DFT results

amorphous HfO2 with 6.7 OH per nm², after adsorbing 5.0 HCl per nm², 1.20 nm² cell by r2SCAN+rVV10 (remark: a rebuilt layer, which a real surface needn't reach; from a provisional projection; one patch of a glass that a learned potential made) -> mean Cl-Hf ICOHP for added Cl bonded to 1 Hf -2.96 eV, mean Cl-Hf bond order (ICOBI) for added Cl bonded to 1 Hf 0.47